First-principles data

Formula; Space group; System; Functional; Remark; Result
Pt7Co5; Cm; neutral H interstitial defect (H_i), supercell of 36 atoms; EV93; -; "density of states within about 0.4 eV of the Fermi energy 0.995 states/eV per atom; degree of spin polarisation around E_F -48.45 %; total spin magnetic moment of the cell 34.7 μ_B; maximum local spin moment 1.946 μ_B"
ordered Sn0.5Si3.5C; Cm; neutral missing Si atom (VSi) (site 6 of 7), supercell of 30 atoms; v2-sregTM; -; density of states within about 0.4 eV of the Fermi energy 0.077 states/eV per atom
YZrB4; P6/mmm; (11-20) surface, 4.8 Å film; r²SCAN; -; surface energy 2.78 J/m2
AlIn4P2As3; Imm2; neutral missing P atom (VP) (next to 4 In), supercell of 30 atoms; HSE; -; "calculated maximum gap around the Fermi energy 0.946 eV; calculated E_LUMO − E_HOMO 0.000 eV"
Ga2Te4Se; C2/m; -; LDA; -; V/N 29.0 Å³ per atom
Hg2Sb2O7; Fd-3m; neutral O vacancy (4-fold site), 44-atom cell, from the pure elements; optB88-vdW; doubtful: it includes the strain energy of another functional's geometry; defect formation enthalpy ΔH_f 2.71 eV
Nb2W2SeTe7; P3m1; Sb substituting for Te (site 6 of 7), 1 in 21; rMS-RPBEl; doubtful: it includes the strain energy of another functional's geometry; ΔE_sub 1.28 eV
ordered Mg0.5Cd0.5I2; P2/m; free-standing 2D crystal, 1-layer; rev-vdW-DF2; -; calculated minimum direct energy gap 2.433 eV
RhLaGe2(001) surface; Cmcm; 6.5 Å thin film; HSE; -; density of states within about 0.2 eV of the Fermi energy 0.402 states/eV per atom
Ni2La2SbP; P-6m2; -; PBEsol+DMFT; -; "max. long-lived d moment (PM state) 0.051 μ_B; maximum instantaneous local moment of a d shell 0.999 μ_B"
Cu3Ag; P4/mmm; neutral missing Cu atom (VCu) (next to 12 Cu), supercell of 32 atoms; r²SCAN; -; density of states within about 0.4 eV of the Fermi energy 0.282 states/eV per atom
Rh3Sr2Sb4; Fmmm; -; GGA-PBEsol; -; calculated E_gap 0.00 eV
Ta3Ge2(100) surface; P4/mbm; 13.6 Å thin film; HSE03; doubtful: it includes the strain energy of another functional's geometry; surface energy 2.16 J/m2
Co4NiSi5; P4/m; neutral Co vacancy, 30-atom cell; GGA-PBEsol; -; "density of states within about 0.4 eV of the Fermi energy 0.484 states/eV per atom; total spin magnetic moment of the cell 0.000 μ_B; maximum local spin moment 0.000 μ_B"
A15 PtMo3; -; -; WC; -; density of states within about 0.4 eV of the Fermi energy 0.978 states/eV per atom
ordered Cd0.5Zn0.5S(100) surface; P-4m2; 17.7 Å thin film; GGA-PBEsol; -; surface energy 0.46 J/m2
CoBr2; P-3m1; sheet, 2 layers; r²SCAN; -; magnetic moment 1.00 μ_B/atom
Pt2ZrS6; C2/m; -; rVV10; -; V/N 20.6 Å³ per atom
GaPd8Te2(100) surface; P-1; 8.1 Å thin film; rev-vdW-DF2; doubtful: the cells may differ in a second way, such as a distortion that only some of them made, so their differences needn't come from the stated change; vacuum work function 4.79 eV
Cu8Rh(110) surface; I4/mmm; 10.7 Å thin film; GGA-PBEsol; -; density of states within about 0.2 eV of the Fermi energy 0.470 states/eV per atom
AlSiP3; Pnma; (001) surface, 9.1 Å film; HSE; -; E_vac − E_VBM 5.59 eV
Ti5Si3; P63/mcm; Fe substituting for Ti (15-fold site), 1 in 20; HSE; -; "density of states within about 0.4 eV of the Fermi energy 0.385 states/eV per atom; degree of spin polarisation around E_F 5.03 %; total spin magnetic moment of the cell 3.327 μ_B; maximum local spin moment 3.043 μ_B"
RuRbCsCl4Br2; I-4m2; -; MACE-MPA-0 (machine-learned potential); -; V/N 33.2 Å³ per atom
Y3C(11-20) surface; R-3m; 5.3 Å thin film; GGA-PBEsol; -; vacuum work function 2.98 eV